Crystal	Symmetry	Case	Functional	Remark	Largest host-atom relaxation distance [angstrom]
Pa3P4	I-43d	neutral H interstitial, 28-atom cell	DFT-r2SCAN	-	0.121
Na2KP	No. 59	neutral fluorine at an interstitial site, 32 atoms per supercell	DFT-r2SCAN	-	0.542
PbB2ZrO6	No. 148	neutral native boron interstitial, 30 atoms per supercell	DFT-HSE06	-	1.703
Cr4FeMgO8	No. 44	neutral hydrogen at an interstitial site, 28 atoms per supercell	DFT-PBEsol	-	0.702
VTiHf3N5	No. 160	neutral antisite titanium on the hafnium sublattice (site 3 of 3), 40 atoms per supercell	DFT-r2SCAN	doubtful: the cells may differ in a second way, such as a distortion that only some of them made, so their differences needn't come from the stated change	0.196
AlTlI4	No. 14	neutral copper at an interstitial site, 24 atoms per supercell	DFT-r2SCAN	-	0.412
VBa2PO7	No. 8	neutral native barium interstitial, 33 atoms per supercell	DFT-HSE06	-	1.701
InAl3P3As	Pmm2	neutral As interstitial, 32-atom cell	DFT-r2SCAN	-	2.358
Ga2ZnAuSr	No. 119	neutral hydrogen at an interstitial site, 25 atoms per supercell	DFT-r2SCAN	-	0.237
TaMo3S7Te	P3m1	neutral Mo interstitial, 36-atom cell	r²SCAN+rVV10	-	0.130
PtFeSc2	No. 225	neutral oxygen at an interstitial site, 32 atoms per supercell	DFT-r2SCAN	-	0.455
Al3Ga4N5P2	No. 8	neutral aluminum vacancy (site 1 of 3), 28 atoms per supercell	DFT-r2SCAN	-	0.493